Simulation summary

Sc2Zr2Cu [I4/mmm]
functional: MACE-MPA-0 (machine-learned potential)
incompressibility: 67 GPa

La2Tl2SSe3 [P3m1]
functional: PBEsol
incompressibility: 41 GPa

ZrV4W [F-43m]
functional: MACE-MPA-0 (machine-learned potential)
incompressibility: 194 GPa

FeIr3Rh [Cm]
functional: PBEsol
remark: not the ground state
incompressibility: 307 GPa

NbV3CN3 [P3m1]
functional: PBEsol
incompressibility: 332 GPa

Ti4PAsBi2 [P2/m]
functional: PBEsol
incompressibility: 103 GPa

SrPtP2 [P2/m]
functional: HISS
incompressibility: 82 GPa

Zr2RuSi2 [Immm]
functional: PBEsol
incompressibility: 180 GPa

HfTi2N2 [Immm]
functional: PBEsol
incompressibility: 214 GPa

Rb2Sn2PSb [P3m1]
functional: MACE-MPA-0 (machine-learned potential)
incompressibility: 26 GPa

NbIr2 [Cmcm]
functional: PBEsol
incompressibility: 302 GPa

Rb4Na2PAs [P-6m2]
functional: PBEsol
incompressibility: 15 GPa

HfRhPtPd [Pmmm]
functional: PBEsol
incompressibility: 237 GPa

MgHgIn2F10 [P-1]
functional: r²SCAN
incompressibility: 33 GPa

MgCdO2 [R-3m]
functional: r²SCAN
incompressibility: 156 GPa

Sr2AlAu [Amm2]
functional: PET-OMat-S (machine-learned potential)
incompressibility: 32 GPa